Simulation summary

clean Si(001)-2x1 surface whose first and second atomic layers are Ge, reaction AsH3(g) → AsH2* + H* (dissociative adsorption) at the two atoms of one dimer (bare Ge and bare Ge), lateral cell area of 2.36 nm²
functional: rev-vdW-DF2//r²SCAN+rVV10
remark: r2SCAN+rVV10 missed its lab check on barriers
surface reaction barrier from the adsorbed reactant, E_act: 0.81 eV
transition-state energy relative to the separated reactants: 0.16 eV
activation energy of the reverse reaction: 1.54 eV

gaseous InMe2(PH3)⁻, singlet, in loosely held pieces, anion of: dimethyl(phosphine)indium
functional: ωB97X-D3(BJ)
ZPVE: 2.524 eV

tantalum (space group Im-3m), Cl diffusing interstitially, p(HCl) = p(H₂) = 1 bar, assuming a dilute solution and no compound formation
functional: PBEsol + harmonic transition-state theory on rescaled r²SCAN geometries and vibrations
remark: not checked against measurements
log10 permeability in atoms/(m·s) at 100 °C: -31.9
log10 permeability in atoms/(m·s) at 400 °C: -10.1
log10 permeability in atoms/(m·s) at 800 °C: 0.0

ruthenium aluminide (space group Pm-3m), Ru-site Ga at the (110) generalized stacking fault, at the energy maximum along the [001] slip path,
functional: DFT (r2SCAN)
remark: this method probably overstates the magnetism
Bader charge of Ga at the site nearest the fault plane: -0.45 e
nearest-neighbour distance of Ga at the site closest to the fault plane: 2.637 Å
net atomic charge of Ga from Bader analysis, far from the fault: -0.48 e
dNN(Ga) far from the fault: 2.71 Å

gas-phase dissociation Hdmap⁺ → dmap⁺ (rearranged) + H, parent molecule: 1-dimethylamino-2-propanol, dmap: 1-dimethylamino-2-propoxyl radical
functional: ωB97M-V//ωB97X-D3(BJ)
remark: not checked against measurements
ΔE_diss(0 K): 1.67 eV

initially bare AlN(10-10) after substitution of 6.5 N per nm², each by 3 F, reaction N(surface) + 3 HF(g) → 3 F(surface) + NH3(g), A = 0.93 nm² per surface cell
functional: RPBE//r²SCAN+rVV10
remark: not checked against measurements; a rebuilt layer, which a real surface needn't reach
mean reaction energy between zero coverage and this coverage: -4.29 eV
average ΔE of reaction over the coverage range from 4.3 per nm² to the present coverage: -3.20 eV

InGaZnO₄ quenched into the amorphous state at 270 K ps⁻¹, O atom (bonded to 2 In and 1 Ga; to 3 In and 1 Ga without the defect; 3.11 Å from the defect) at an O vacancy (charge 0; the missing O was bonded to 2 In and 1 Ga; nearest metals In at 1.7 Å, In at 1.8 Å, Ga at 2.4 Å, Ga at 3.5 Å and In at 3.7 Å)
functional: LAK on r²SCAN geometries
remark: such values missed their lab check; a learned potential made the glass; includes a lasting rearrangement of the glass
oxygen-17 quadrupolar coupling C_Q: 3.91 MHz

SiF₃I(ads) on Mo₃Si(110) with Si termination
functional: r²SCAN+rVV10//rev-vdW-DF2
remark: the same calculation in rev-vdW-DF2 missed its lab check on binding energies
adsorption free energy in the harmonic approximation at 200 °C and 10 Pa: 0.69 eV
adsorption free energy in the harmonic approximation at 300 °C and 10 Pa: 0.93 eV
adsorption free energy in the harmonic approximation at 400 °C and 10 Pa: 1.17 eV

gas-phase dissociative ionization e⁻ + SiPh(OMe) → SiPh + OCH3⁺ (rearranged) + 2 e⁻
functional: r²SCAN-D4//ωB97X-D3(BJ)
remark: not checked against measurements
0 K thermochemical threshold energy: 11.86 eV

the reaction RuO(Cp)* → Ru(Cp)* + O* on Ru(10-11)
functional: r²SCAN+rVV10//rev-vdW-DF2
remark: the same calculation in rev-vdW-DF2 missed its lab check
Ea from the adsorbed reactant: 0.20 eV

B31 nickel monosilicide, C diffusing interstitially, path: the lowest for long-range travel along one line
functional: RPBE
remark: a rival form or path lies close; not checked against measurements
lowest eigenvalue of the saddle-point elastic dipole tensor relative to the orientation-averaged ground state (positive for lattice expansion): -5.3 eV
second-largest eigenvalue of the migration dipole tensor P_sad − ⟨Pgs⟩, ground state averaged over its orientations, positive sign for dilation: -2.0 eV
largest principal value of the saddle-point elastic dipole tensor relative to the orientationally averaged ground-state dipole tensor (positive for lattice expansion): 13.0 eV

wurtzite GaN with Mg on 16.7% of the cation sites and Si on 16.7% of the cation sites, stress-free, one quasi-random Ga32Mg8Si8N48 cell, single domain
functional: DFT (r2SCAN)
remark: not checked against measurements
elastic modulus C11: 341 GPa
elastic modulus C12: 126 GPa
elastic modulus C13: 95 GPa
elastic modulus C33: 356 GPa
elastic modulus C44: 95 GPa

gaseous Si(NEt2)(OMe)3, name: (diethylamino)trimethoxysilane
functional: B2GP-PLYP-D3(BJ)//ωB97X-D3(BJ)
remark: not checked against measurements
vertical IE: 8.22 eV
IP_ad: 7.47 eV

otherwise Cl-covered Si(001)-2×1, reaction BH3(g) → BH2* + H* (dissociative adsorption) at the two atoms of one dimer (bare Si and bare Si), 2.36 nm² cell
functional: r²SCAN+rVV10
remark: this method missed its lab check on barriers; a higher saddle may lie on the way; the saddle covers only a later part of the step
ΔE‡ (from the start of the path): 0.04 eV
transition-state energy relative to the separated reactants: -2.27 eV
activation energy of the reverse reaction: 0.06 eV

Cl-elimination step SiClN(C(CH₃)(NCH₃))(CH₃)(ad) → SiN(C(CH₃)(NCH₃))(CH₃)(ad) + Cl(ad) on the Ru/Si termination of CsCl-structure RuSi(110)
functional: harmonic transition-state theory on optB88-vdW//rev-vdW-DF2
remark: the same calculation in rev-vdW-DF2 missed its lab check on barriers; the surface itself rearranges; a lower minimum than the products' lies just after the saddle
log10(k_rev/s⁻¹) at 300 °C, per site at unit coverages: 11.7

Ta adatom on Al-terminated Al₃Ta(110)
functional: rev-vdW-DF2
shortest bond from adsorbate Ta to surface Ta: 2.50 Å
shortest adsorbate-to-substrate Ta–Al bond distance: 2.74 Å

methylated amorphous SiO2 (a model of SiOCH), with 2.8 Si-CH3 and 1.4 OH per nm², carrying the product of O-H* + Ru(cymene)(chd) → O-Ru(cymene)(chd·H)*, reaction Ru(cymene)(chd·H)* + H2 → Ru(chd·H)(H2)* + cymene (with further changes of bonds), slab cell with a surface area of 1.45 nm²
functional: optB88-vdW//r²SCAN+rVV10
remark: not checked against measurements; a lower path may exist; one patch of a glass that a learned potential made; the slab may have a lower form
ETS − EIS, with the adsorbed state as initial state (IS): 1.24 eV
transition-state energy relative to the separated reactants: 1.13 eV

Al in place of Hf in the a-HfO₂ stack between W(110) electrodes, with an added 6.2 O/nm², interface 2, a-HfO₂ side, 9.3 Å from the electrode's surface plane, site bonded to 7 O, 8.8×10¹³ /cm²
functional: DFT (r2SCAN)
remark: one site in one model; not checked against measurements
formation enthalpy at the electrode's Fermi energy, relative to fcc Al and hcp Hf metals: 0.49 eV

Mo(110)-(2×1) with 0.5 ML of O in threefold hollow sites, surface O atom (bonded to 3 Mo, and to W of the adsorbate; 0.1 Å above the adsorbate-free surface's top heavy atom) beside reacted W(CO)6 (split into C5O5W (on Mo and O) and CO (on Mo)), at a coverage of 0.89/nm²
functional: r²SCAN+rVV10
remark: other products may be lower
length of the shortest oxygen–molybdenum bond: 2.07 Å
largest bond length d(O–Mo): 2.12 Å
length of the O-W bond to the adsorbed species: 2.18 Å

the reaction Si(CH3)(N(C(CH3)(NCH(CH3)2))(CH(CH3)2))* → iPr-amd* + SiCH3* on Co(0001), iPr-amd: N,N'-diisopropylacetamidinate
functional: rev-vdW-DF2
remark: not checked against measurements
energy change of the surface reaction, each species adsorbed on its own: -0.21 eV

Ru(EtCp)2 adsorbed on amorphous Si3N4 with 4.3 NH2 and 4.3 NH per nm², coverage 0.86 per nm², intact
functional: RPBE-D3//r²SCAN+rVV10
remark: not checked against measurements; one small patch, and a learned potential made the glass; the surface is metastable, as it has a lower form
adsorption energy, defined as E(adsorbate/surface) − E(surface) − E(free adsorbate): -0.97 eV

slab model of the monoclinic ZrO₂ (111) surface (P21/c, free-standing, 5 cation layers), adsorbate density 1 H₂O/49 Å² on each face
functional: r²SCAN+rVV10
remark: not checked against measurements
mean surface M–(μ_2-O) bond distance: 2.03 Å
mean net Bader charge of surface O coordinated to 2 metal atoms: -1.28 e
mean surface M–(μ_3-O) bond distance: 2.15 Å
mean net Bader charge of surface O coordinated to 3 metal atoms: -1.33 e
mean surface M–(μ_4-O) bond distance: 2.21 Å
mean net Bader charge of surface O coordinated to 4 metal atoms: -1.35 e

CCHCHCHC(a) → CHCHCHC(a) + C(a) on the iridium (111) surface
functional: optB88-vdW//rev-vdW-DF2
remark: the same calculation in rev-vdW-DF2 missed its lab check
Ea from the adsorbed reactant: 1.67 eV

grain-boundary Mn in fcc Cu, S11 (113)[1-10] symmetric tilt boundary, A = 0.85 nm² per solute
functional: DFT (r2SCAN)
remark: this method missed its lab check
solute binding energy at the most stable site relative to a substitutional site in bulk Cu, negative if bound: -0.13 eV